Calculated properties

We ran CCSD(T)//ωB97X-D3(BJ) on the gas-phase dissociation GeHI2 → GeHI + I (remark: not checked against measurements) and found that its bond dissociation energy at 0 K is 1.35 eV.
We ran PBE0-D3(BJ)//ωB97X-D3(BJ) on the gas-phase dissociation AsMe → As + CH3 (remark: not checked against measurements) and found that its bond dissociation energy at 0 K is 2.42 eV.